Computed values

## BaLaFeO₄ (space group I4mm, No. 107)
r2SCAN meta-GGA results
net spin moment: 0.68 μB/atom

## LiMgFeO₃ (space group Imm2, No. 44), -1.5% uniaxial strain along [001]
HSE06 hybrid DFT results
net spin moment: 0.00 μB/atom

## Fe₆CoPt₂Ni (space group P4mm, No. 99)
DFT (PBEsol) results
net spin moment: 1.92 μB/atom

## neptunium monophosphide (space group Fm3̄m, No. 225)
LDA (VWN) results
net spin moment: 1.75 μB/atom

## CoMnF₆ (space group R3̄, No. 148)
DFT (PBEsol) results
net spin moment: 0.00 μB/atom

## HfZrVS₆ (space group Cm, No. 8), spins alternating (001) planes
HSE06+D3(BJ) results
net spin moment: 0.00 μB/atom

## VMnGaC (space group P3̄m1, No. 164)
r2SCAN meta-GGA results
net spin moment: 0.61 μB/atom

## TiFe2Cd (space group P4/mmm)
DFT (PBEsol) results
remark: doubtful
net spin moment: 0.48 μB/atom

## Fe₃Ge (space group Pm3̄m, No. 221), spins parallel
r2SCAN meta-GGA results
net spin moment: 1.94 μB/atom
observed: Fe3Ge (cubic, Pm-3m): saturation moment per atom 1.65 μB

## Mo₄ReS₉Te (space group Cm, No. 8), -2.4% biaxial strain in the (001) plane, other dimensions held
HSE03 results
net spin moment: 0.05 μB/atom

## MnCoSi (space group Cm)
r2SCAN meta-GGA results
remark: not the ground state; doubtful
net spin moment: 0.33 μB/atom

## HfZnMn (space group I4mm, No. 107)
TM results
net spin moment: 0.00 μB/atom

## NdMgPO (space group R3̄m, No. 166)
HSE06 hybrid DFT results
net spin moment: 0.75 μB/atom

## FeMnPtPd₂Ni₃ (space group Pm, No. 6), at 4.5 GPa
HSE06 hybrid DFT results
remark: doubtful: the cell isn't fully relaxed
net spin moment: 1.39 μB/atom

## Fe2Ni9Ge (space group P4/mmm)
DFT-LDA results
net spin moment: 0.83 μB/atom

## V₂Pt₂Se₅Te₃ (space group P3m1, No. 156)
DFT-LDA results
net spin moment: 0.20 μB/atom